Calculated properties

At the rev-vdW-DF2 level, subsurface interstitial P under the ferromagnetic Ni(100) surface (1.8 P nm⁻², minimum-energy site for 2.15 Å ≤ depth ≤ 4.3 Å) (remark: this method missed its lab check on pure metals) shows a ΔE_abs for PH3(g) → P(abs) + 3/2 H2(g) (negative if exothermic) of 0.97 eV and a ΔE vs. P(ads) of 3.45 eV. At the BEEF-vdW on rescaled rev-vdW-DF2 geometries level, subsurface interstitial B under the Cu(100) surface (1.7 B atoms/nm², most stable site up to 2.15 Å deep) (remark: the same calculation in rev-vdW-DF2 missed its lab check on pure metals; a host atom moved far off its site; metastable, as a structure with a displaced host atom lies lower) shows a ΔE_abs for BH3(g) → B(abs) + 3/2 H2(g) (negative if exothermic) of 0.52 eV and a ΔE vs. B(ads) of 0.28 eV. At the BEEF-vdW on rescaled rev-vdW-DF2 geometries level, chlorine interstitial in the subsurface region of Ti(0001) (1.9 Cl nm⁻², minimum-energy site for 2.15 Å ≤ depth ≤ 4.3 Å) (remark: the same calculation in rev-vdW-DF2 missed its lab check on pure metals; magnetic, but relaxed without spin) shows a reaction energy for HCl(g) → Cl(absorbed) + ½ H2(g) (negative if exothermic) of 0.29 eV and a ΔE vs. Cl(ads) of 3.01 eV. At the BEEF-vdW on rescaled rev-vdW-DF2 geometries level, interstitial B beneath the Si-terminated (011) surface of MnP-type RhSi (axis convention b < a < c, θ(B) = 1.3 nm⁻², preferred site 0–2.15 Å deep) (remark: the same calculation in rev-vdW-DF2 missed its lab check on pure metals; metastable, as a structure with a displaced host atom lies lower) shows a ΔE_abs for BH3(g) → B(abs) + 3/2 H2(g) (negative if exothermic) of 0.08 eV and a ΔE vs. B(ads) of -0.11 eV.